| formula | symmetry | system | theory | remark | result |
|---|---|---|---|---|---|
| AgAuIn3Sn | Pmm2 | P = 1.5 GPa | HSE06 | - | electronic density of states near the Fermi level (within about 0.2 eV) 0.278 states/eV per atom |
| AgAl7 | Cmmm | - | r2SCAN+D3(BJ)+SOC | - | electronic density of states near the Fermi level (within about 0.2 eV) 0.302 states/eV per atom |
| Al2Cu2Ga | P-3m1 | - | HSE06 | - | electronic density of states near the Fermi level (within about 0.2 eV) 0.247 states/eV per atom |
| Ge2HfPt4Y | P-6m2 | - | LDA | - | electronic density of states near the Fermi level (within about 0.2 eV) 0.191 states/eV per atom |
| Ga2N2TaTi3 | P3m1 | - | PBEsol | - | electronic density of states near the Fermi level (within about 0.2 eV) 0.464 states/eV per atom; arithmetic mean of the Voigt and Reuss shear moduli 114.2 GPa; Hill-averaged Young's modulus 283.9 GPa; elastic constant C11 321.3 GPa; elastic constant C12 105.6 GPa; elastic constant C13 122.5 GPa |
| B2LuRh3 | P6/mmm | - | HSE06 | - | electronic density of states near the Fermi level (within about 0.2 eV) 0.353 states/eV per atom |
| CaHfNi2 | P4/mmm | - | AM05 | - | electronic density of states near the Fermi level (within about 0.2 eV) 0.631 states/eV per atom; ⟨vF⟩ 4.149 10⁵ m/s |
| Ag4PdSr | P-6m2 | same cell size and shape as SrPdCu4 | optB88-vdW | - | electronic density of states near the Fermi level (within about 0.2 eV) 0.220 states/eV per atom |
| LaPdGa2Si | Imm2 | - | optB88-vdW | - | electronic density of states near the Fermi level (within about 0.2 eV) 0.265 states/eV per atom |
| AuC2Nb4Zn | P-6m2 | same cell size and shape as Nb4AuAlC2 | PBEsol | - | electronic density of states near the Fermi level (within about 0.2 eV) 0.504 states/eV per atom |
| MoRu3Si4 | R3 | - | r2SCAN+SOC | - | electronic density of states near the Fermi level (within about 0.2 eV) 0.584 states/eV per atom |
| Ta2AlC MAX phase | P63/mmc | - | PBEsol+SOC | - | electronic density of states near the Fermi level (within about 0.2 eV) 0.369 states/eV per atom |
| FeHfNiSi2 | I-4m2 | uniaxially strained by -2.4% along [001], zero transverse strain | PBEsol | - | electronic density of states near the Fermi level (within about 0.2 eV) 0.587 states/eV per atom; E_strained − E_unstrained 8.484 meV per atom; uniaxial tensile stress (negative in compression) -8.554 GPa |
| Cu2GePt3 | Cmmm | same cell size and shape as Ni3Cu2Ge | PBEsol | - | electronic density of states near the Fermi level (within about 0.2 eV) 0.253 states/eV per atom |
| CsCl-type AlPd | - | (001) biaxial strain, ε = +1.2% | r2SCAN+rVV10 | - | electronic density of states near the Fermi level (within about 0.2 eV) 0.301 states/eV per atom; ⟨vF⟩ 10.94 10⁵ m/s |
| NbRu2Al | Fm-3m | -1.6% uniaxial strain along [001] | rMS-RPBEl | - | electronic density of states near the Fermi level (within about 0.2 eV) 0.054 states/eV per atom; E_strained − E_unstrained 4.439 meV per atom; uniaxial tensile stress (negative in compression) -5.947 GPa |
| Cr3Si-type Nb3Si | - | (001) in-plane biaxial strain of +3%, no out-of-plane cell relaxation | HSE06 | - | electronic density of states near the Fermi level (within about 0.2 eV) 0.932 states/eV per atom |
| Hf2Se4Te2V | P3m1 | - | LDA | - | electronic density of states near the Fermi level (within about 0.2 eV) 0.406 states/eV per atom; spin polarization around the Fermi energy 58.36 %; maximum site-projected spin moment 1.200 μ_B |
| Ta2NbB6 | P6/mmm | - | SCAN | - | electronic density of states near the Fermi level (within about 0.2 eV) 0.307 states/eV per atom |
| AgLiSi2Sr | I-4m2 | same cell size and shape as SrAgCuSi2 | r2SCAN+SOC | - | electronic density of states near the Fermi level (within about 0.2 eV) 0.335 states/eV per atom |
| InPt3 | Cmmm | - | r²SCAN | - | electronic density of states near the Fermi level (within about 0.2 eV) 0.502 states/eV per atom; ⟨vF⟩ 5.054 10⁵ m/s; isotropically averaged Drude plasma energy 4.919 eV; direction-averaged ρλ 12.95 10⁻¹⁶ Ω m²; ΔE relative to Pm-3m 90.02 meV per atom |
| La3MgO | Pm-3m | - | r²SCAN | doubtful | electronic density of states near the Fermi level (within about 0.2 eV) 0.659 states/eV per atom |
| Pt3Pd5 | R-3m | on the lattice of Pt3Ag5 | LAK | doubtful | electronic density of states near the Fermi level (within about 0.2 eV) 2.238 states/eV per atom |
| Ir4Ni | R-3m | - | rev-vdW-DF2 | - | electronic density of states near the Fermi level (within about 0.2 eV) 1.191 states/eV per atom |